Relaxed structures from a DFT study of a free-standing (211) film of 5 cation layers cut from antipolar orthorhombic (Pbca) Hf0.5Zr0.5O2; indexed on a 10.0 × 5.2 × 5.1 Å cell, Hf and Zr in alternate planes, at -3% biaxial strain, bare

They can include metastable forms, forms that only their symmetry keeps from distorting, and reference structures, such as a clean host or a free molecule. Many lattices were held, and may come from another functional. Learned potentials proposed many of the starting structures, and made any amorphous part.

A bulk crystal (4 Hf, 16 O and 4 Zr atoms), relaxed in r2SCAN+rVV10 with the lattice of the film's plane held:
24
Lattice="7.067 0 0 0.2402 12.0168 0 -3.4143 2.0798 3.0197" pbc="T T T"
Hf 1.089 4.688 0.045
Hf 4.783 10.66 0.017
Hf 6.307 1.525 0.173
Hf 2.953 7.505 0.16
O 0.913 2.713 0.289
O 4.417 0.672 0.601
O 1.076 6.76 0.657
O 4.621 6.359 0.94
O 1.099 12.318 0.898
O 3.781 9.199 0.984
O 5.31 3.197 1.052
O 2.733 4.418 1.315
O 1.128 9.652 1.719
O 0.086 4.909 1.986
O -1.433 10.86 1.954
O 2.799 1.787 2.145
O -0.733 7.746 2.099
O 2.839 7.339 2.36
O -0.502 13.429 2.412
O 2.957 11.395 2.704
Zr 0.955 6.588 2.868
Zr -2.4 12.565 2.865
Zr -0.876 3.452 3.006
Zr 2.812 9.422 2.986

A film (20 Hf, 80 O and 20 Zr atoms), relaxed in r2SCAN+rVV10:
120
Lattice="7.067 0 0 0.2402 12.0168 0 0 0 28.6" pbc="T T F"
O 1.357 5.991 7.014
O 0.594 1.138 7.23
O 5.693 7.249 7.207
O 6.562 3.897 7.311
O 3.383 10.194 7.443
O 3.128 3.659 7.462
O 6.884 9.94 7.528
O 4.758 1.058 7.889
Zr 1.202 2.885 8.024
O 3.14 7.767 7.968
Zr 4.974 8.857 8.076
Zr 2.922 5.721 8.178
Hf 6.813 5.94 8.174
Hf 4.967 3.101 8.287
Hf 1.655 9.122 8.321
Zr 6.814 11.865 8.288
Hf 3.474 11.875 8.592
O 4.932 5.137 8.834
O 1.555 11.114 8.962
O 1.434 4.689 9.218
O 0.495 7.68 9.171
O 5.109 10.814 9.227
O 2.287 1.637 9.294
O 6.619 2.592 9.508
O 4.968 8.164 9.998
O 4.107 3.23 10.238
O 2.396 9.248 10.249
O 3.14 6.142 10.325
O 6.711 0.171 10.436
O 6.715 5.749 10.55
O 3.411 11.823 10.702
Zr 4.85 5 11.047
O 6.861 9.795 11.044
Zr 6.69 7.806 11.182
Zr 1.487 10.956 11.188
Zr 3.018 1.872 11.285
Hf 1.537 5.165 11.28
Hf 3.419 7.974 11.443
Hf 5.281 11.115 11.36
Hf 6.775 2.004 11.462
O 1.385 3.181 11.546
O 4.895 1.132 11.911
O 1.536 7.229 11.913
O 1.343 0.781 12.203
O 5.088 6.836 12.183
O 5.808 3.695 12.297
O 4.203 9.69 12.29
O 3.21 4.854 12.539
O 1.597 10.132 13.056
O 0.563 5.379 13.251
O 6.109 11.329 13.286
O 3.268 2.246 13.45
O 6.798 8.227 13.362
O 3.305 7.806 13.637
O 6.787 1.887 13.709
O 3.426 11.864 14.038
Zr 1.408 7.074 14.114
Zr 4.898 1.011 14.194
Hf 1.593 1.193 14.344
Zr 6.653 3.931 14.265
Hf 5.214 7.242 14.312
Zr 3.278 9.89 14.303
Hf 3.35 4.089 14.435
Hf 7.086 10.043 14.5
O 5.025 5.268 14.557
O 1.466 3.223 14.904
O 5.2 9.311 14.97
O 4.969 2.866 15.195
O 2.349 5.752 15.318
O 1.683 8.903 15.27
O 0.816 11.758 15.314
O 6.851 6.959 15.578
O 4.992 0.231 16.094
O 2.403 1.37 16.309
O 4.25 7.439 16.271
O 6.892 4.331 16.447
O 3.394 10.296 16.447
O 3.358 3.981 16.7
O 6.969 9.89 16.696
O 6.819 1.938 17.062
Zr 1.471 3.094 17.165
Zr 5.08 9.14 17.168
Hf 5.219 3.255 17.33
Zr 3.208 6.027 17.252
Zr 6.963 11.968 17.332
Hf 1.803 9.324 17.428
Hf 6.999 6.163 17.453
Hf 3.401 0.106 17.568
O 1.597 7.331 17.55
O 5.087 5.302 17.923
O 1.794 11.365 18.064
O 1.528 4.934 18.22
O 4.093 1.888 18.345
O 5.339 10.993 18.297
O 6.058 7.838 18.362
O 3.485 8.915 18.607
O 1.579 2.483 19.125
O 5.923 3.439 19.315
O 6.806 0.422 19.409
O 3.374 6.305 19.409
O 0.901 9.427 19.383
O 6.943 6.032 19.668
O 3.58 11.972 19.8
Zr 5.022 5.241 20.062
Hf 1.673 5.273 20.324
Zr 6.839 8.038 20.323
Zr 3.278 1.999 20.359
Hf 5.561 11.42 20.396
Hf 3.523 8.229 20.515
Zr 1.671 11.147 20.486
Hf 7.053 2.232 20.555
O 5.293 9.375 20.593
O 3.437 4.065 20.748
O 1.644 7.175 21.093
O 5.151 1.42 21.154
O 5.079 6.947 21.197
O 1.663 1.216 21.325
O 0.543 3.984 21.351
O 2.753 9.804 21.416
O 7.106 11.031 21.586

A film (20 Hf, 80 O and 20 Zr atoms), relaxed in r2SCAN+rVV10:
120
Lattice="7.067 0 0 0.2402 12.0168 0 0 0 28.7" pbc="T T F"
O 2.472 1.062 7.009
O 7.081 4.158 7.315
O 3.587 3.814 7.456
O 4.666 7.179 7.479
O 6.875 9.953 7.509
O 6.936 1.671 7.58
O 1.826 6.993 7.742
O 3.334 9.83 7.715
Zr 1.717 2.719 7.808
Hf 5.472 3.082 8.191
Zr 3.451 5.756 8.27
Zr 5.193 8.908 8.294
Hf 1.538 9.05 8.356
O 4.713 1.21 8.531
Hf 0.174 5.815 8.532
Hf 3.33 11.947 8.522
Zr 6.721 11.931 8.478
O 5.295 5.097 8.945
O 1.472 11.104 9.001
O 1.702 4.676 9.143
O 7.006 7.864 9.093
O 5.117 10.865 9.218
O 2.046 1.695 9.473
O 6.15 3.065 10.074
O 4.877 8.364 10.198
O 3.369 6.203 10.335
O 2.168 9.044 10.296
O 6.7 0.249 10.532
O 7 5.759 10.622
O 3.542 3.633 10.658
O 3.349 11.807 10.697
O 6.815 9.834 11.141
Zr 5.045 4.877 11.156
Hf 1.824 5.042 11.34
Zr 6.744 7.819 11.297
Zr 1.49 10.941 11.269
Zr 2.939 1.867 11.398
Hf 5.214 11.127 11.412
Hf 3.433 7.953 11.568
Hf 6.717 2.002 11.696
O 1.284 3.183 11.81
O 4.814 1.124 11.997
O 1.583 7.139 11.983
O 5.181 6.791 12.224
O 1.348 0.744 12.327
O 4.084 9.757 12.353
O 5.676 3.653 12.594
O 3.215 5.065 12.817
O 1.582 10.121 13.129
O 0.526 5.361 13.375
O 6.839 8.206 13.439
O 6.07 11.32 13.355
O 3.253 2.259 13.563
O 3.36 7.794 13.726
O 6.781 1.855 13.857
Zr 1.454 7 14.188
O 3.411 11.855 14.17
Zr 4.871 1 14.317
Zr 6.675 3.936 14.442
Hf 5.259 7.204 14.414
Zr 3.274 9.871 14.403
Hf 1.598 1.187 14.478
Hf 3.373 4.085 14.584
Hf 7.087 10.034 14.575
O 5.046 5.261 14.782
O 1.482 3.209 15.05
O 5.21 9.284 15.04
O 4.973 2.835 15.343
O 1.692 8.879 15.345
O 0.817 11.731 15.408
O 2.341 5.736 15.476
O 6.886 6.953 15.681
O 5 0.205 16.201
O 2.411 1.346 16.432
O 4.273 7.423 16.369
O 3.408 10.274 16.545
O 6.909 4.309 16.594
O 3.371 3.966 16.839
O 6.979 9.867 16.783
O 6.834 1.915 17.181
Zr 1.488 3.078 17.301
Zr 5.094 9.117 17.259
Zr 3.232 6.019 17.378
Zr 6.974 11.945 17.438
Hf 5.23 3.235 17.461
Hf 1.813 9.304 17.517
Hf 7.019 6.156 17.563
Hf 3.414 0.079 17.684
O 1.616 7.319 17.672
O 5.108 5.287 18.048
O 1.804 11.341 18.164
O 1.546 4.923 18.345
O 5.355 10.97 18.402
O 4.101 1.863 18.463
O 6.073 7.825 18.466
O 3.5 8.895 18.703
O 1.59 2.466 19.254
O 5.931 3.414 19.444
O 6.82 0.403 19.519
O 3.391 6.286 19.531
O 0.915 9.41 19.481
O 6.957 6.019 19.781
O 3.591 11.949 19.909
Zr 5.041 5.223 20.184
Hf 1.686 5.256 20.444
Zr 6.856 8.025 20.43
Zr 3.293 1.978 20.481
Hf 5.575 11.399 20.502
Hf 3.539 8.212 20.616
Zr 1.683 11.121 20.591
Hf 7.067 2.209 20.68
O 5.305 9.357 20.695
O 3.45 4.044 20.865
O 1.658 7.162 21.203
O 5.163 1.392 21.273
O 5.096 6.934 21.31
O 1.678 1.191 21.444
O 0.551 3.967 21.47
O 2.765 9.782 21.521
O 7.119 11.001 21.691

A film (20 Hf, 80 O and 20 Zr atoms), relaxed in r2SCAN+rVV10:
120
Lattice="7.067 0 0 0.2402 12.0168 0 0 0 28.7" pbc="T T F"
O 1.362 5.998 7.006
O 0.604 1.137 7.21
O 5.701 7.254 7.199
O 6.565 3.904 7.292
O 3.134 3.668 7.444
O 3.385 10.19 7.428
O 6.89 9.937 7.517
O 4.764 1.06 7.868
Zr 1.206 2.889 8
O 3.147 7.767 7.963
Zr 4.978 8.857 8.073
Zr 2.925 5.724 8.17
Hf 6.82 5.945 8.167
Hf 4.97 3.104 8.265
Hf 1.659 9.12 8.311
Zr 6.82 11.865 8.269
Hf 3.476 11.876 8.57
O 4.94 5.142 8.824
O 1.56 11.111 8.949
O 1.438 4.69 9.208
O 0.501 7.68 9.17
O 5.112 10.815 9.206
O 2.296 1.644 9.267
O 6.626 2.589 9.478
O 4.972 8.167 9.998
O 4.118 3.235 10.22
O 2.399 9.244 10.244
O 3.142 6.146 10.318
O 6.712 0.164 10.412
O 6.722 5.755 10.55
O 3.411 11.821 10.677
Zr 4.855 5.008 11.03
O 6.861 9.792 11.026
Zr 6.7 7.809 11.189
Zr 1.487 10.948 11.176
Zr 3.025 1.873 11.257
Hf 1.544 5.17 11.274
Hf 5.277 11.11 11.338
Hf 6.777 2.003 11.429
Hf 3.424 7.977 11.447
O 1.389 3.186 11.529
O 4.901 1.129 11.881
O 1.546 7.234 11.923
O 1.342 0.786 12.156
O 5.093 6.844 12.181
O 5.82 3.702 12.27
O 4.194 9.694 12.288
O 3.221 4.864 12.531
O 1.58 10.129 13.059
O 6.124 11.327 13.246
O 0.58 5.39 13.256
O 3.28 2.259 13.404
O 6.809 8.234 13.381
O 6.785 1.882 13.667
O 3.314 7.818 13.662
O 3.418 11.857 13.919
Zr 1.426 7.066 14.138
Zr 4.887 1.001 14.156
Zr 6.663 3.92 14.23
Hf 1.585 1.176 14.279
Hf 5.235 7.244 14.309
Zr 3.256 9.914 14.298
Hf 3.39 4.087 14.414
O 5.058 5.264 14.523
Hf 7.068 10.089 14.523
O 1.491 3.238 14.853
O 5.172 9.315 14.973
O 4.996 2.845 15.175
O 2.402 5.743 15.346
O 1.666 8.909 15.292
O 0.848 11.767 15.304
O 6.88 6.969 15.602
O 4.982 0.013 15.948
O 2.548 1.401 16.125
O 4.363 7.376 16.292
O 6.906 4.364 16.407
O 3.317 10.338 16.502
O 3.453 3.967 16.727
O 6.948 9.955 16.738
O 6.94 1.928 16.864
Zr 1.536 3.094 17.034
Zr 5.081 9.154 17.136
Hf 5.323 3.248 17.31
Zr 3.293 6.011 17.299
Zr 6.448 0.067 17.366
Hf 1.779 9.306 17.41
Hf 7.02 6.166 17.467
O 1.659 7.292 17.55
Hf 3.231 0.215 17.569
O 5.165 5.314 18.009
O 4.687 1.499 18.057
O 1.535 11.342 18.091
O 1.548 4.865 18.204
O 6.301 8.013 18.421
O 5.128 10.913 18.402
O 3.61 8.722 18.49
O 2.075 2.002 18.649
O 6.207 3.371 19.218
O 3.376 6.269 19.5
O 6.57 0.423 19.58
O 1.49 9.227 19.597
O 7.032 5.995 19.737
O 2.998 0.019 19.762
O 3.509 3.908 20.161
Hf 1.784 5.2 20.225
Zr 5.169 5.152 20.223
Zr 1.291 11.291 20.197
Zr 6.947 8.062 20.376
Hf 3.294 8.202 20.395
Hf 5.063 11.356 20.432
Zr 2.808 2.025 20.53
Hf 6.565 2.347 20.863
O 5.13 7.32 21.012
O 6.665 10.136 20.981
O 1.28 3.449 21.103
O 1.651 7.149 21.208
O 3.808 9.949 21.186
O 4.729 1.259 21.26
O 1.173 0.96 21.405
O 5.748 3.976 21.694
